Computed values

compound  space group  functional  lowest optical phonon at the zone centre (negative if imaginary) [cm⁻¹]
trigonal Pb₂CdI₆  P3̄1m  HSE06+D3  16.90